First-principles data

Compound	System	Functional	Remark	Ga 2p core-level shift (CLS) from the mean Ga binding energy in the pristine film [eV]
gallium zinc oxide (amorphous, 5 Ga per 1 Zn)	Ga atom (with a share of the trapped electrons; neighbours O at 1.78, 1.96 and 2.01 Å; nearest metal Ga at 2.38 Å; 3.2 Å from the defect) at interstitial H (charge -1; as a hydroxyl; nearest metals Ga at 2.4 Å, Ga at 2.5 Å, Ga at 2.9 Å, Ga at 3.0 Å and Ga at 3.2 Å)	LAK ΔSCF on r2SCAN geometries	not checked against measurements; a learned potential made the glass; metals trap two of the electrons; includes a lasting rearrangement of the glass; without the cell's charged background, about 0.2 eV higher per unit of positive charge	-0.92
gallium zinc oxide (amorphous, 2 Ga per 1 Zn)	Ga atom (with a share of the trapped electrons; neighbours O at 1.81, 1.96 and 1.99 Å; nearest metal Ga at 2.59 Å; 1.46 Å from the defect) at an O vacancy with one H 2.8 Å away (charge -1; as H on metal; the missing O was bonded to 2 Ga and 1 Zn; the metals nearest to the vacant site are Ga at 1.5 Å, Ga at 1.5 Å, Zn at 2.6 Å, Ga at 3.5 Å and Zn at 3.5 Å)	HSE06 ΔSCF on r2SCAN geometries	not checked against measurements; a learned potential made the glass; metals trap two of the electrons; without the cell's charged background, about 0.2 eV higher per unit of positive charge	-0.58